Calculated properties

amorphous InGaZnO4, Ga atom (bonded to 4 O; 3.96 Å from the defect) at interstitial H (charge -1; as H on metal; nearest metals In at 1.9 Å, In at 2.2 Å, Ga at 2.6 Å, Ga at 2.6 Å and Zn at 2.8 Å) by r2SCAN (remark: such values missed their lab check; a learned potential made the glass; usually not the lowest form at this charge) -> C_Q (e²qQ/h) of ⁷¹Ga 19.3 MHz, ηQ 0.31
clean GaN(0001)-2×2 with Ga adatoms, strained by −3.0% in its plane, neutral Al atom on Ga's site, 0.99 nm² cell by RPBE//r2SCAN+rVV10 (remark: r2SCAN+rVV10 missed its lab check) -> segregation energy from the fifth atomic layer to an adatom's place (negative if favourable) 2.40 eV, segregation energy from the fifth atomic layer to the top atomic layer (a site that bears an adatom) (negative if favourable) 0.62 eV, segregation energy from the fifth atomic layer to the top atomic layer (a threefold site) (negative if favourable) 0.40 eV, energy change on moving the solute from the fifth to the third atomic layer (negative if favourable) -0.07 eV
gas-phase abstraction Pt(MeCp)(CH3)3 + Cl → Pt(cyclo[C(CH2)CHCHCHCH])(CH3)3 + HCl by PW6B95-D3(BJ)//ωB97X-D3(BJ) (remark: the same calculation in ωB97M-V missed its lab check on transition metals' reaction enthalpies) -> reaction enthalpy ΔHr (298 K) -51.6 kJ/mol
α-cristobalite SiO2(101) with 4.9 single silanols per nm², reaction O-H* + GaMe3 → O-GaMe2* + CH4 (first ligand exchange), 1.63 nm² cell by transition-state theory on RPBE//r2SCAN+rVV10 (remark: r2SCAN+rVV10 missed its lab check on barriers) -> log10 of the reaction rate per free site in s⁻¹ from the gas at 1 Torr and 100 °C -10.0, log10 of the reaction rate per free site in s⁻¹ from the gas at 1 Torr and 200 °C -7.8, log10 of the reaction rate per free site in s⁻¹ from the gas at 1 Torr and 300 °C -6.3, log10 of the reaction rate per free site in s⁻¹ from the gas at 1 Torr and 400 °C -5.3
interstitial F in a stack of monoclinic HfO2(010) sandwiched between Pt(111) electrodes, 1.9 Å from the terminating plane of the electrode at interface 1, density per area 9.4×10¹³ cm⁻² by PBEsol (remark: one site in one model; not checked against measurements) -> E^f at EF of the metal electrode, vs. F2 molecules -3.15 eV
ordered Hf0.5Zr0.5O2 [No. 7], complex formed by substitutional aluminum on the zirconium site and substitutional fluorine on the oxygen site (Al(Zr)–F(O)), polar orthorhombic phase, Hf and Zr in alternate (001) planes, charge 0, on the O site with 2 Zr at 2.04 to 2.16 Å and 1 Hf at 2.13 Å, atom: F with 1 Al at 1.98 Å, 1 Hf at 2.39 Å, 1 Zr at 2.44 Å and 1 O at 2.54 Å, part of the defect by HSE06 ΔSCF on r2SCAN geometries (remark: such values missed their lab check, which had only other elements) -> F 1s core-level shift with respect to F_O in the +1 charge state -0.81 eV
H2O* + Cl* → HCl* + OH* on Si-terminated C54-TiSi2(111) by harmonic transition-state theory on RPBE//rev-vdW-DF2 -> log10 of the forward rate coefficient in s⁻¹ per surface site at 200 °C, for unit coverages of the reactants 10.3, log10 of the forward rate coefficient in s⁻¹ per surface site at 300 °C, for unit coverages of the reactants 10.5, log10 of the forward rate coefficient in s⁻¹ per surface site at 400 °C, for unit coverages of the reactants 10.7, base-10 logarithm of the per-site reverse rate constant in s⁻¹ at 300 °C and unit coverages 11.1
CH3I* on Al-terminated RuAl(100) by RPBE//rev-vdW-DF2 (remark: the same calculation in rev-vdW-DF2 missed its lab check) -> ΔE_ads (negative for stable adsorption) -0.03 eV, formation energy (gas-phase references: CH4, HI, H2) 0.70 eV
Pca2_1 ZrO2(001) ferroelectric capacitor with NiAl(110) top and bottom electrodes in short circuit, 8 cation layers thick, CsCl-type NiAl strained to match the film, abrupt interfaces, single domain, polarization referenced to cubic fluorite by r2SCAN+rVV10 (remark: not checked against measurements; the electrode is strained by up to 7.8%; an electrode reconstructed) -> polarisation along the film normal at mid-thickness as a proportion of its bulk value 95 %
GaAs [F-43m], in shear on (111) along [11-2], other stresses relaxed by PBEsol (remark: the same calculation in r2SCAN missed its lab check) -> theoretical shear strength at the first true-stress peak 5.03 GPa
amorphous mixed oxide of indium, gallium and zinc in the atomic proportions 2:2:1, Ga atom (bonded to 4 O at 1.79 to 1.87 Å), pristine, quenched model 1 by LAK on r2SCAN geometries (remark: such values missed their lab check; a learned potential made the glass) -> C_Q (e²qQ/h) of ⁷¹Ga 14.8 MHz
Co adatom on freestanding pristine 1H-WSe2 monolayer, biaxially stretched by 2%, at its landing site by r2SCAN+rVV10 (remark: this method missed its lab check) -> perpendicular distance from the mid-plane of the sheet 2.53 Å
gaseous NiCl2(SMe2), name: dichloro(dimethyl sulfide)nickel by binary-encounter-Bethe (BEB) theory on Hartree-Fock orbitals with an ωB97M-V threshold (remark: not checked against measurements; its ionization threshold is unsure; Hartree-Fock's electronic state may differ from DFT's) -> total ionisation cross section σ_ion for 10 eV electrons 0.0293 Å², total ionisation cross section σ_ion for 12 eV electrons 0.322 Å², total ionisation cross section σ_ion for 15 eV electrons 2.31 Å², total ionisation cross section σ_ion for 20 eV electrons 6.12 Å², total ionisation cross section σ_ion for 30 eV electrons 11.6 Å², total ionisation cross section σ_ion for 50 eV electrons 16.3 Å²
gas-phase protolysis NiCp2 + CH3OH → Ni(CH3O)Cp + CpH by PBE0-D3(BJ)//ωB97X-D3(BJ) (remark: the same calculation in ωB97M-V missed its lab check on activation energies; the saddle lies below the separated products) -> enthalpy of activation at 298 K (triplet pathway, from separated reactants) 84.1 kJ/mol
initially bare Pd(110), after adsorbing 2.3 Cl per nm², removal of one surface atom as PdCl2(g), 0.86 nm² cell by rev-vdW-DF2//r2SCAN+rVV10 (remark: not checked against measurements; an upper bound; its electronic state is in doubt; r2SCAN+rVV10's magnetism here may be an artefact) -> energy required for removal at the least strongly held site found, any ligands being taken from the surface 5.09 eV
CH3COOH on the clean Cu(111) surface, molecular adsorption, coverage 1.14 nm⁻² by r2SCAN+rVV10 -> surface distortion energy 0.05 eV, E_def(adsorbate) 0.08 eV, adsorbate-surface interaction energy relative to the deformed fragments -0.80 eV, non-local van der Waals contribution to the adsorption energy -0.25 eV
Si on C's site near the interface of SiO2 on 4H-SiC(11-20), 2.0 Å into the 4H-SiC from interface 2, at a site bonded to 4 Si, Fermi level at the VBM of 4H-SiC, against Si and graphite by HISS (remark: one site in one model; not checked against measurements) -> formation energy of the +1 charge state 1.96 eV, formation energy of the 0 charge state 2.81 eV, formation energy of the -1 charge state 6.55 eV
Rh(acac)(CO)2 adsorbed on Rh(111) precovered with 6.4 CH3 per nm², 1.57 nm² cell, acac: acetylacetonate by RPBE//rev-vdW-DF2 (remark: the same calculation in rev-vdW-DF2 missed its lab check on clean surfaces) -> ΔE_ads (negative for stable adsorption) -0.24 eV, ΔΔE_ads vs. clean surface (positive = weaker binding) 0.44 eV
gas-phase DI channel e⁻ + SnF3Cl → 2e⁻ + SnF3⁺ + Cl by r2SCAN-D4//ωB97X-D3(BJ) (remark: not checked against measurements) -> thermodynamic energy threshold E_thr at 0 K 13.69 eV
zirconium–iodine neutral-atom pair in isolation, unrestricted formalism, lowest electronic state obtained by scalar-relativistic r2SCAN -> net unpaired electron count at an internuclear distance of 0.35 Å 3, net unpaired electron count at an internuclear distance of 0.4 Å 1, net unpaired electron count at an internuclear distance of 0.45 Å 1, net unpaired electron count at an internuclear distance of 0.5 Å 5, net unpaired electron count at an internuclear distance of 0.6 Å 1, net unpaired electron count at an internuclear distance of 0.7 Å 1
the gas-phase ion-pair formation e⁻ + WMe → W⁺ + CH3⁻ + e⁻ by r2SCAN-D4//ωB97X-D3(BJ) (remark: not checked against measurements) -> thermodynamic energy threshold E_thr at 0 K 10.59 eV
AlNi [No. 221], [001] step on the (110) surface, (430) vicinal, 14.2 Å terraces, step height 1 layer, no reconstruction, 2nd-lowest-energy edge termination (PBEsol, midpoint μ), min. CN = 8 at Ni, Al deficit 0.5 atoms/period vs bulk + terraces by PBEsol (remark: such dipoles came out smaller than the few measured ones) -> electric dipole moment of one repeat length of step (positive for work function change ΔΦ < 0) 0.109 D
dissociation of adsorbed CH3NH into CH3N* and H* on Si-terminated CoSi2(111) by RPBE//rev-vdW-DF2 (remark: not checked against measurements) -> reaction energy E_rxn, non-interacting separate adsorbates 0.74 eV
bare TiN(100), 1-hexyne adsorbed, 1.16 nm² cell by optB88-vdW//r2SCAN+rVV10 (remark: not checked against measurements) -> adsorption energy for molecular (undissociated) adsorption, negative if favourable -1.00 eV
amorphous mixed oxide of indium, gallium and zinc in the atomic proportions 5:1:3, O atom (bonded to 2 In, 1 Ga and 1 Zn; 2.95 Å from the defect) at an O vacancy (charge +2; the missing O was bonded to 2 In and 1 Zn; nearest metals Zn at 2.2 Å, In at 2.3 Å, In at 2.7 Å, Zn at 3.2 Å and In at 3.3 Å) by r2SCAN (remark: such values missed their lab check; a learned potential made the glass) -> nuclear quadrupole coupling constant C_Q of ¹⁷O 2.92 MHz, ηQ 0.35
hydroxylated m-ZrO2(-111) with 4.5 × 10¹⁴ bridging OH/cm², tricarbonyl(trimethylenemethane)ruthenium adsorbed on a full inhibitor layer of butylphosphonic acid (bound by BuPO3H2 + OH* → PC4H10O3* + H2O; 4.5 per nm²), less one molecule per cell,, 1.33 nm² supercell, gas pressure 10 Pa by transition-state theory on HSE06-D3(BJ)//r2SCAN+rVV10 (remark: not checked against measurements; the reference layer relaxed to a lower form; with estimated vibrations) -> log10 of the equilibrium site occupancy (fraction of sites) by the intact molecule at 250 °C, neglecting reactions -9.0
aqueous conversion of [WO4]²⁻ to [WO3(C2H4NO2)(OH)]²⁻ by uptake of one neutral C2H5NO2 molecule, ligand, in any protonation state: glycinate by ωB97M-V/SMD//B3LYP-D4 with 12 explicit outer waters (remark: not checked against measurements, and ωB97M-V/SMD's mean absolute error on binding constants is 1.8 log units) -> log K value for the reaction at 25 °C -0.2, ΔrG⦵(25 °C) 1.4 kJ/mol
gas-phase dissociative electron attachment e⁻ + IrCp(C2H4) → Ir(C2H4)⁻ + Cp by PBE0-D3(BJ)//ωB97X-D3(BJ) (remark: not checked against measurements; a ground state's spin is unsure) -> thermodynamic energy threshold E_thr at 0 K 3.24 eV
diamond cubic Si [No. 227], complex formed by the vacancy and an interstitial hydrogen atom (V(Si)–H(i)), net charge -1, S = 1 spin state, roughly trigonal (C_3v) by HSE06 (remark: such values missed their lab check; the ground state is unsure; not corrected for spin contamination) -> spin-spin contribution to the zero-field splitting D 710 MHz, magnitude of the zero-field splitting parameter E (spin-spin contribution only) 0.00 MHz
gaseous TaF5(CO)⁻, doublet, anion of: carbonylpentafluorotantalum by ωB97X-D3(BJ) -> min. Ta-F distance (centre to ligand) 1.915 Å, longest Ta–F distance from the central atom to a ligand 1.947 Å, r(Ta-C) 2.188 Å, minimum C-Ta-F angle 81 degrees, largest C–Ta–F bond angle 180 degrees, min ∠F-Ta-F 85 degrees
monoclinic HfO2 [P21/c], interstitial F next to interstitial F, charge -2, atom: F with 3 Hf at 2.14 to 2.47 Å and 6 O at 2.25 to 2.60 Å, part of the defect by PBEsol ΔSCF on r2SCAN geometries (remark: such values missed their lab check, which had only other elements) -> F 1s core-level shift with respect to F_O in the +1 charge state -2.16 eV
amorphous In-Ga-Zn oxide (In:Ga:Zn = 3:1:1), O atom (of a hydroxyl; neighbours In at 2.27 Å (which has 6 O), In at 2.28 Å (6 O), In at 2.62 Å (6 O); H at 0.972 Å; 0.97 Å from the defect) at interstitial H (charge +1; as a hydroxyl; nearest metals In at 2.6 Å, In at 2.6 Å, In at 3.0 Å, Ga at 3.2 Å and In at 3.8 Å) by r2SCAN (remark: such values missed their lab check; a learned potential made the glass) -> nuclear quadrupole coupling constant C_Q of ¹⁷O -6.28 MHz, ηQ 0.52